Calculated properties

rhombohedral KScSeTe(11-20) slab (space group R3m), 4.1 Å film by HSE03 => calculated min. direct gap 2.751 eV
cubic Ni<sub>4</sub>CuSe<sub>8</sub>(001) slab (space group F-43m), 9.9 Å film by SevenNet-0 (machine-learned potential) => γ<sub>surf</sub> 0.19 J/m²
wurtzite-stannite Cu<sub>2</sub>HgSiS<sub>4</sub> by SOGGA11 => calculated width of the largest electronic gap close to E<sub>F</sub> 0.558 eV, calculated energy gap between occupied and unoccupied states 0.558 eV
Y2Au3Zn4Al (space group P-4m2), Ni substituting for Zn (site 3 of 3), 1 in 16 by DFT (r2SCAN) => c-axis length 11.85 Å, average bond length at the dopant site (5 nearest neighbors) 2.535 Å, atomic volume change ΔΩ/Ω<sub>0</sub> -0.616 %
Heusler FeCo<sub>2</sub>Ge (space group Fm-3m), Pd dopant on a Co site (PdCo), 1 in 16 by optB86b-vdW => D(E) averaged from about 0.4 eV below to about 0.4 eV above E<sub>F</sub> 1.141 states/eV per atom, spin polarization P close to the Fermi level -65.54 %, total magnetic moment per cell 42.45 Bohr magnetons, maximum spin magnetic moment on a single atom 2.796 Bohr magnetons
BiSbTe<sub>3</sub>, neutral Bi on the Sb site (BiSb) in a sheet, 20-atom cell by PBE0@PBE => ionization energy 5.78 eV
Zn3SSeTe (space group Imm2) by hybrid DFT (HSE06) => calculated min. direct gap 2.045 eV, hole effective mass (harmonic mean over directions) 0.306 m_0
rhombohedral Co<sub>2</sub>MoSi<sub>3</sub>(11-20) slab (space group R3m), 5.7 Å film by HSEsol => ionization energy 4.82 eV
tetragonal CaLa<sub>2</sub>Zn (space group P4mm) by DFT (PBEsol) => D(E) averaged from about 0.2 eV below to about 0.2 eV above E<sub>F</sub> 1.155 states/eV per atom, average Fermi velocity 2.911 10⁵ m/s, modulus of rigidity (Hill average) 20.38 GPa, VRH-averaged elastic modulus E 49.46 GPa, elastic constant C<sub>11</sub> 59.43 GPa, elastic constant C<sub>12</sub> 12.17 GPa
Zn8SeTe7 (space group P3m1), neutral Te vacancy (site 1 of 7), 48-atom cell by DFT (r2SCAN) => mean outward relaxation of the nearest neighbours around the defect -0.409 Å, largest atomic shift in the host crystal 0.861 Å
rhombohedral sodium yttrium chloride (space group R-3) by DFT (PBEsol) => calculated electronic band gap 5.30 eV
trigonal InSiTe<sub>3</sub> (space group P-31m) by B1WC => calculated width of the largest electronic gap close to E<sub>F</sub> 1.171 eV, calculated energy gap between occupied and unoccupied states 1.171 eV
rhombohedral HfSeHBr (space group R3m), nanosheet, 2 layers by r²SCAN+D3(BJ) => thickness t measured between outermost atomic centres 10.54 Å, mean spacing of neighbouring layers 6.898 Å
Pt2CuIn (space group I4/mmm), (100) surface, 4.0 Å film by HSE12s (remark: doubtful) => D(E) averaged from about 0.2 eV below to about 0.2 eV above E<sub>F</sub> 0.225 states/eV per atom
Ni2Sn3, (0001) film, about 11 Å thick, with Au for the outermost Ni by DFT (LDA) => calculated electronic band gap 0.00 eV
rhombohedral Au<sub>2</sub>Cu<sub>3</sub>(0001) slab (space group R-3m), 3.6 Å film by r²SCAN+rVV10 => calculated electronic band gap 0.00 eV
Fr<sub>3</sub>Bi, film with its surfaces parallel to the (110) planes, about 10 Å thick by hybrid DFT (HSE06) => work function Φ 2.38 eV
Mg2PbS3 (space group P-3m1), (11-20) surface, 3.8 Å film by hybrid DFT (HSE06) => ionization energy 6.23 eV
Ta7Cu6 (space group R-3m), Zr substituting for Ta (12-fold site), 1 in 28 by DFT (r2SCAN) => substitution energy E<sub>sub</sub> 0.26 eV
tetragonal YAgSe<sub>2</sub>(001) slab (space group P-42<sub>1</sub>m), 4.3 Å film by DFT (PBEsol) => γ<sub>surf</sub> 0.31 J/m²
cubic Ca<sub>3</sub>Cu<sub>4</sub>Ga<sub>4</sub>(001) slab (space group I-43m), 11.1 Å film by HISS => calculated electronic band gap 0.00 eV
monoclinic FeAs<sub>4</sub> (space group C2/m) by hybrid DFT (HSE06) (remark: doubtful: it includes the strain energy of another functional's geometry) => formation energy from the elements -0.03 eV/atom
orthorhombic Sr<sub>4</sub>PSe<sub>2</sub> (space group Cmcm), As dopant on a P site (AsP), 1 in 6 by DFT (PBEsol) => substitution energy E<sub>sub</sub> -0.19 eV
rhombohedral MgCd<sub>5</sub>S<sub>2</sub>Se<sub>4</sub> (space group R3), neutral Cd vacancy (VCd) (next to 4 Se), 24-atom cell by DFT (r2SCAN) => total magnetic moment per cell 2 Bohr magnetons, maximum spin magnetic moment on a single atom 0.324 Bohr magnetons